Calculated properties

At the rev-vdW-DF2 level, HBr on Al-terminated ZrAl3(110) with the ZrAl₃-type (D0₂₃) structure shows a ΔZPE of adsorption of 0 eV, a net atoms-in-molecules (AIM) charge of the adsorbate of -0.15 e, a work function change upon adsorption at one adsorbate per 1.47 nm² of 0.15 eV and a highest-frequency harmonic mode of the adsorbate of 1837 cm⁻¹.
At the rev-vdW-DF2 level, AlH2Cp adsorbed on Al/Cu-terminated η2-CuAl(001) (axes b < c < a) shows a ΔZPE of adsorption of 0.05 eV, a net atoms-in-molecules (AIM) charge of the adsorbate of -0.64 e, a work function change upon adsorption at one adsorbate per 1.23 nm² of -0.07 eV and a highest-frequency harmonic mode of the adsorbate of 3134 cm⁻¹.
At the rev-vdW-DF2 level, the O2 adsorbate on Rh(100) shows a ΔZPE of adsorption of 0.05 eV, a net atoms-in-molecules (AIM) charge of the adsorbate of -0.63 e, a work function change upon adsorption at one adsorbate per 1.16 nm² of 0.22 eV and a highest-frequency harmonic mode of the adsorbate of 812 cm⁻¹.
At the rev-vdW-DF2 level, AlH2(CH3) adsorbed on Al-terminated NiAl(100) shows a ΔZPE of adsorption of 0.07 eV, a net atoms-in-molecules (AIM) charge of the adsorbate of -0.95 e, a work function change upon adsorption at one adsorbate per 1.0 nm² of 0.05 eV and a highest-frequency harmonic mode of the adsorbate of 3018 cm⁻¹.
At the rev-vdW-DF2 level, AlH2(hfac) adsorbed on Al/Cu-terminated θ-CuAl2(101) (hfac: hexafluoroacetylacetonate) shows a ΔZPE of adsorption of -0.03 eV, a net atoms-in-molecules (AIM) charge of the adsorbate of -1.57 e, a work function change upon adsorption at one adsorbate per 1.88 nm² of 0.25 eV and a highest-frequency harmonic mode of the adsorbate of 3101 cm⁻¹.
According to rev-vdW-DF2, the Co(CO)3(NO) adsorbate on the Co/Si-terminated CoSi2(110) facet (remark: a bond is so stretched that an adsorbate may be little more than its pieces; a ligand is bound by another atom than usual) has a ΔZPE of adsorption of -0.03 eV, a net atoms-in-molecules (AIM) charge of the adsorbate of -1.84 e, a work function change upon adsorption at one adsorbate per 1.21 nm² of 0.66 eV and a highest-frequency harmonic mode of the adsorbate of 2026 cm⁻¹.
According to rev-vdW-DF2, SiH2Br2 adsorbed on Si-terminated Mo5Si3(110) has a ΔZPE of adsorption of -0.04 eV, a net atoms-in-molecules (AIM) charge of the adsorbate of -0.47 e, a work function change upon adsorption at one adsorbate per 1.01 nm² of 0.17 eV and a highest-frequency harmonic mode of the adsorbate of 1598 cm⁻¹.
At the rev-vdW-DF2 level, Sc(Me-amd)Cp2 adsorbed on Sc/Si-terminated ScSi(010) (axes c < a < b) (Me-amd: N,N'-dimethylacetamidinate) (remark: an adsorbate's ring lies on the surface, and has nearly left its metal; some starts fell apart, so it may be short-lived) shows a ΔZPE of adsorption of -0.01 eV, a net atoms-in-molecules (AIM) charge of the adsorbate of -1.27 e, a work function change upon adsorption at one adsorbate per 1.6 nm² of -0.11 eV and a highest-frequency harmonic mode of the adsorbate of 3213 cm⁻¹.
According to rev-vdW-DF2, HfCp2Cl2 adsorbed on Si-terminated HfSi(210) (axes b < c < a) has a ΔZPE of adsorption of 0.02 eV, a net atoms-in-molecules (AIM) charge of the adsorbate of -0.23 e, a work function change upon adsorption at one adsorbate per 2.14 nm² of -0.72 eV and a highest-frequency harmonic mode of the adsorbate of 3172 cm⁻¹.